Computed values

## tetragonal Ga3AuCa (I4mm)
r²SCAN results
principal EFG component Vzz at the Au site: -17.6 ×10²¹ V/m²
(Vxx − Vyy)/Vzz at the Au site: 0.00

## Cs6AuBr3F2 (C2/m), 197Au Mössbauer spectrum
r2SCAN+rVV10 results
gold quadrupole splitting Δ: 0.44 mm/s
principal EFG component Vzz at the Au site: 3.78 ×10²¹ V/m²
(Vxx − Vyy)/Vzz at the Au site: 0.81

## La2AgO (Cmcm)
r²SCAN results
plasma energy: 2.36 eV
root mean square (RMS) electron velocity on the Fermi surface: 2.72 ×10⁵ m/s
electrical resistivity times electron MFP: 27.2 ×10⁻¹⁶ Ω m²
minimum plasma frequency: 1.65 eV
largest intraband plasma frequency: 2.97 eV
ρλ product along the best axis: 16.5 ×10⁻¹⁶ Ω m²

## rhombohedral AlLaO3, Mg_{Al}-Ca_{La} pair
r²SCAN results
remark: a level of Ca_La–Mg_Al may be missing
(0/-2) CTL above the VBM: -0.15 eV

## a-Ca0.7Y0.3O1.15 in contact with 4H-SiC
r²SCAN results
remark: a learned potential made the glass
volumetric mass density of the gate dielectric: 3.580 g/cm³
insulator ε∞: 3.454

## antifluorite PtK2Cl6, hole carriers
HSE06+SOC results
thermopower at 900 K for a doping level of 1e+18 cm⁻³: 817 μV/K
thermopower at 900 K for a doping level of 1e+19 cm⁻³: 619 μV/K
thermopower at 900 K for a doping level of 1e+20 cm⁻³: 420 μV/K
thermopower at 900 K for a doping level of 1e+21 cm⁻³: 221 μV/K

## tetragonal GaZnTi2 (P4/mmm)
r²SCAN results
bulk modulus K: 117 GPa

## rhombohedral Fe8Nb3Sc (R3m)
r2SCAN+SOC results
MAE per unit volume: -0.70 MJ/m³
E_MCA: -0.091 meV per magnetic atom

## triclinic Ag2SrSiSe3S (P1)
r2SCAN+rVV10 results
Ag RMS displacement per axis at 298 K: 0.167 angstrom
Sr RMS displacement per axis at 298 K: 0.134 angstrom
Si RMS displacement per axis at 298 K: 0.101 angstrom
Se RMS displacement per axis at 298 K: 0.116 angstrom
S RMS displacement per axis at 298 K: 0.121 angstrom

## RbCr5O8 (C2/m)
r²SCAN results
AFM–PM transition temperature TN: 88 K
magnetic transition temperature from mean-field theory (MFT): 334 K
Weiss temperature θW: -271 K

## tetragonal AgPd6Rh (P4/mmm)
r2SCAN+SOC results
Rh orbital moment for magnetization along the c axis: 0.115 μ_B
Rh orbital magnetic moment (spin quantization axis along a): 0.113 μ_B

## 9R-BaSiO3, Ba_{i}
r2SCAN with HSE06 band edges results
remark: further charges may be stable
classical activation barrier to radiationless hole capture at a centre of charge 0: 0.46 eV

## orthorhombic AgLaSrTe2S (Cmcm)
HSE06+SOC results
undoped electrical conductivity over relaxation time at 600 K: 6.6e-06 ×10¹⁸ per Ω m s

## AlB2-type MnB2 (P6/mmm)
r2SCAN+SOC results
Mn orbital moment for magnetization along the c axis: 0.010 μ_B
Mn orbital magnetic moment (spin quantization axis along a): -0.002 μ_B

## orthorhombic AuLaBaTe2Se (Cmcm)
HSE06+SOC results
thermoelectric power of the undoped crystal parallel to the a axis at 600 K: 35 μV/K

## Pn-3m Cu2O(110)/I-42m Cu2CdSiTe4(110) interface
r2SCAN+rVV10 results
interfacial work of separation: 0.78 J/m^2
dipole potential step across the interface: -0.07 eV

## inverse spinel MgGa2O4 (Imma), Fe on Mg's site
r2SCAN with HSE06 band edges results
(+3/+2) CTL above the VBM: 0.32 eV

## orthorhombic PtFeLiO4 (Imma)
r2SCAN+SOC results
Fe orbital moment for magnetization along the c axis: 0.025 μ_B
Fe orbital magnetic moment (spin quantization axis along a): 0.012 μ_B

## double perovskite WCa3O6, V_{W}, defect formation energy minimized over growth conditions
r2SCAN with HSE06 band edges results
formation energy at the VBM for charge state +3: 2.44 eV
formation energy at the VBM for charge state +2: 3.79 eV
formation energy at the VBM for charge state +1: 6.44 eV
formation energy at the VBM for charge state 0: 8.60 eV
formation energy at the VBM for charge state -1: 10.36 eV
formation energy at the VBM for charge state -2: 12.04 eV

## tetragonal SnAuTi2 (I4/mmm)
r²SCAN results
size of the Au NMR quadrupolar coupling CQ: 350 MHz
frequency of the uppermost Au NQR line: 175 MHz

## Yb2MnSe4 (Fd-3m)
r2SCAN+rVV10 results
principal EFG component Vzz at the Mn site: -0.01 ×10²¹ V/m²
principal EFG component Vzz at the Se site: 7.49 ×10²¹ V/m²
(Vxx − Vyy)/Vzz at the Se site: 0.00

## orthorhombic Pt2Ba3Sb3 (Cmcm)
r2SCAN+rVV10 results
principal EFG component Vzz at the Pt site: 9.75 ×10²¹ V/m²
(Vxx − Vyy)/Vzz at the Pt site: 0.19

## triclinic PbAg2LiF8 (P1)
r²SCAN results
electron band mass: 4.00 m₀

## monoclinic AuPtSbO6 (C2/c)
r2SCAN shifted to the HSE06 gap results
real part of the refractive index at 589 nm with the electric field 11° off the a axis: 2.78
index of refraction along b at a wavelength of 589 nm: 3.59
n (λ = 589 nm, E at 24° to c): 3.83

## rhombohedral SnIr3Mg2 (R-3m), Ir-193 Moessbauer spectrometry
r²SCAN results
iridium quadrupole splitting Δ: -4.54 mm/s
principal EFG component Vzz at the Ir site: -29.4 ×10²¹ V/m²
(Vxx − Vyy)/Vzz at the Ir site: 0.06

## Cr3Si (Pm-3n)
r2SCAN+SOC results
orbital magnetic moment of chromium with spins along [110]: -0.001 μ_B

## monoclinic SnAuCsSe3 (C2/m)
r2SCAN+rVV10 results
principal EFG component Vzz at the Au site: -51.8 ×10²¹ V/m²
(Vxx − Vyy)/Vzz at the Au site: 0.07

## tetragonal FeGe (I4/mmm)
r2SCAN+SOC results
MAE per unit volume: -0.80 MJ/m³
E_MCA: -0.15 meV per magnetic atom

## monoclinic V2O11Se2 (C2/c), Co_{V}, equilibrated with the crystal's decomposition phases
r2SCAN with HSE06 band edges results
formation energy at the VBM for charge state +1: -0.39 eV

## monoclinic PuBaLiS3 (P21/m)
r2SCAN+rVV10 shifted to the HSE06 gap results
static refractive index n(0): 2.28
optical dielectric constant: 5.20
n(589 nm): 2.62
long-wavelength refractive-index anisotropy: 0.177
optical anisotropy Δn (589 nm): 0.485
photon energy hν at the 1 per micron onset of direct absorption: 1.94 eV

## CrPd6Te2 (I4mm)
r2SCAN+SOC results
Cr orbital moment for magnetization along the c axis: 0.035 μ_B
orbital magnetic moment of chromium with spins along [1 −1 0]: 0.017 μ_B

## monoclinic Zn2Si2SbAs3 (C2)
r²SCAN results
square root of the a-axis mean-square displacement of Sb at 298 K: 0.090 angstrom
rms displacement u_rms of Sb along [010] at T = 298 K: 0.086 angstrom
root-mean-square displacement of antimony along the c axis at 298 K: 0.086 angstrom
square root of the a-axis mean-square displacement of As at 298 K: 0.085 angstrom
rms displacement u_rms of As along [010] at T = 298 K: 0.085 angstrom
root-mean-square displacement of arsenic along the c axis at 298 K: 0.085 angstrom